DFT results

- tetragonal Ti3O4 (I4/mmm): r2SCAN+D3(BJ)-ATM electronic density of states near the Fermi level (within about 0.4 eV) 0.354 states/eV per atom
- tetragonal CoIn6 (P4/mmm), neutral In vacancy (V_In) (site 2 of 3), cell size N_atoms = 28: GGA-PBEsol electronic density of states near the Fermi level (within about 0.4 eV) 0.616 states/eV per atom
- trigonal YSc2N3 (P-3m1), substitutional Hf on the Sc site (Hf_Sc), 1-in-8 replacement: BLYP electronic density of states near the Fermi level (within about 0.4 eV) 0.095 states/eV per atom
- tetragonal VB (I4_1/amd): GAM electronic density of states near the Fermi level (within about 0.4 eV) 0.357 states/eV per atom
- orthorhombic RuPt4NiGe4 (Amm2), neutral C at an interstitial site (C_i), cell size N_atoms = 30: HISS electronic density of states near the Fermi level (within about 0.4 eV) 0.333 states/eV per atom
- orthorhombic Au3Cu13 (Amm2), neutral Au vacancy (V_Au) (next to 1 Au and 11 Cu), cell size N_atoms = 32: GGA-PBEsol electronic density of states near the Fermi level (within about 0.4 eV) 0.311 states/eV per atom
- orthorhombic La3IrAu (Cmcm), neutral antisite Ir on the La sublattice (Ir_La) (4-fold site), cell size N_atoms = 30: r²SCAN electronic density of states near the Fermi level (within about 0.4 eV) 0.820 states/eV per atom
- antifluorite Mg2Pb: LDA electronic density of states near the Fermi level (within about 0.4 eV) 0.143 states/eV per atom
- hexagonal Hf3C2Sb (P6_3/mmc), neutral antisite Sb on the Hf sublattice (Sb_Hf) (3-fold site), cell size N_atoms = 48: GGA-PBEsol electronic density of states near the Fermi level (within about 0.4 eV) 0.334 states/eV per atom
- WRuNi2 (I-4m2), Au substituting for Ru, 1 in 8: vdW-DF2 electronic density of states near the Fermi level (within about 0.4 eV) 0.901 states/eV per atom
- TiCo4Cu (F-43m), neutral Co-on-Ti antisite, 24-atom cell: OFR2 (remark: doubtful) electronic density of states near the Fermi level (within about 0.4 eV) 1.082 states/eV per atom, degree of spin polarisation around E_F -61.47 %, total magnetization of the cell 23.62 μ_B, maximum atom-resolved spin moment 1.923 μ_B
- trigonal HfB2 (P-3m1), substitutional Mg on the Hf site (Mg_Hf), 1-in-18 replacement: TM electronic density of states near the Fermi level (within about 0.4 eV) 0.076 states/eV per atom